OH-terminated α-cristobalite SiO2(101) with 4.9 single Si-OH groups per nm², band of the Si-O stretch of O bonded to Hf and Si (mixed with the Hf-O stretch of O bonded to Hf and Si; motion of the slab's own bonds; one mode per cell) at the reacting site after the step O-HfCl3* + HCOOH → O-HfCl2(O2CH)* + HCl (earlier: HfCl4 binds at O-H and loses Cl as HCl), lateral cell size 1.6 nm² by r2SCAN+rVV10 (remark: the product may have lower forms) => average bond length for the stretching mode 1.617 Å, bond-projected interatomic force constant in Cartesian coordinates 24.1 eV/Å², share of the assigned vibration in the band 54 %